DFT results

Task: estimate the transition-state theory on r²SCAN+rVV10 result for the reaction O-H* + ZrCl4 → O-ZrCl3* + HCl on amorphous SiO2 surface bearing 4.1 OH groups per nm² (at a gas pressure of 10 Pa, in a 1.45 nm² simulation cell) (remark: this method missed its lab check on sticking probabilities; one patch of a glass that a learned potential made; the slab has a lower form).
Answer: Arrhenius activation energy for reaction from the adsorbed state (250 °C) 0.49 eV, log10(A / s⁻¹) for the reaction from the adsorbed state at 250 °C 12.5, log10 k_fwd (k_fwd in s⁻¹, adsorbed reactant) at 250 °C 7.9, base-10 logarithm of the reverse rate coefficient in s⁻¹ at 250 °C 10.0 and log10 of the reaction probability per impingement at T = 250 °C 0.0